DFT (LDA) gives trigonal Al3As2Sb (space group P3m1) a formation energy of -0.33 eV/atom.
BEEF-vdW predicts that hexagonal CoGa2Al6 (space group P-62m) has a formation energy of -0.14 eV/atom.
DFT-r2SCAN gives orthorhombic CaPdO3 (space group Cmcm) a density of 5.729 g/cm³, a mean distance to the nearest neighbour of 2.072 Å, a lattice constant a of 3.102 Å, a lattice constant b of 9.845 Å, a lattice constant c of 7.383 Å and a mean distance from the Pd site to its 6 nearest neighbours of 2.025 Å.
DFT-HSE06 predicts that Mg3Hg2Te5 (space group R3m) (at 4 GPa) has a lowest optical phonon at the zone centre (negative if imaginary) of 14.74 cm⁻¹.
DFT-r2SCAN gives hexagonal MnIn (space group P6/mmm) a density of 6.613 g/cm³, a mean distance to the nearest neighbour of 2.820 Å, a lattice constant a of 5.607 Å, a lattice constant c of 4.697 Å and a mean distance from the In site to its 6 nearest neighbours of 2.836 Å.
r²SCAN+D3(BJ) predicts that monoclinic La3CuO6 (space group P2/m) (remark: doubtful) has a mean electron effective mass of 2.08 m_e.
N12-SX gives tetragonal Y2O2BrI (space group P4mm) (applied [110]–[001] shear of +2.25%) a calculated smallest direct gap of 4.855 eV.
DFT-r2SCAN predicts that triclinic ZnAl2SeTe3 (space group P1) has a calculated band gap of 2.07 eV.
BEEF-vdW gives tetragonal V2MoWO10 (space group P-4) (remark: not the ground state; doubtful: it relaxed to a cell whose proportions differ from the given one's by over 8%) a net magnetic moment of 0.14 μB/atom.
revTPSS predicts that Nb2Mo2CN3 (space group P2/m) has a density of states within about 0.2 eV of the Fermi level of 0.268 states/eV per atom.
SevenNet-l3i5 (machine-learned potential) predicts that orthorhombic WTa2Mo3 (space group Cmm2) has a formation energy of -0.09 eV/atom.
DFT (LDA) gives ScPdGa (space group Cmcm) a calculated band gap of 0.00 eV.
DFT-r2SCAN gives orthorhombic TaAu (space group Cmme) a density of states within about 0.2 eV of the Fermi level of 0.665 states/eV per atom and a mean Fermi velocity of 5.066 10⁵ m/s.
DFT (LDA) predicts that orthorhombic GaAlSe3 (space group Cmc21) has a mean electron effective mass of 0.35 m_e.
DFT-r2SCAN gives orthorhombic Li2MgBr2Cl2 (space group Cmmm) a highest zone-centre vibration of the computed cell of 351.8 cm⁻¹ and an energy of mixing from Li2MgBr4 and Li2MgCl4 in the Cmmm structure of 9.994 meV/atom.
vdW-DF-cx predicts that Al4NAs3 (space group Amm2) has a calculated band gap of 0.00 eV.
DFT-r2SCAN gives monoclinic Ba2H2Br3Cl (space group Pm) a static dielectric constant of 8.3.
r²SCAN0 predicts that Ga5As4Sb (space group I-4m2) has a calculated smallest direct gap of 1.910 eV.
rigid-ion Morse (force field) predicts that ilmenite-type manganese metastannate (remark: not the ground state; without LO-TO splitting) has a highest zone-center phonon frequency of 734 cm-1.
DFT-HSE06 gives orthorhombic V5Ir (space group Cmmm) a formation energy of -0.41 eV/atom.
DFT-HSE06 gives orthorhombic NbVFe (space group Imma) ((010) biaxial strain, ε = +1.2%) (remark: without LO-TO splitting) a highest zone-center phonon frequency of 405 cm-1.
DFT (LDA) predicts that MgNbPt2 (space group P4/mmm) has a bulk modulus of 192 GPa.
PET-OMat-S (machine-learned potential) predicts that triclinic Sn3As2Se5S (space group P1) has a bulk modulus of 31 GPa.
DFT-HSE06 predicts that monoclinic BaTaNbO6 (space group Cm) (uniaxial strain ∥ [001]: +1.5%, transverse dimensions constant) has a calculated band gap of 5.20 eV.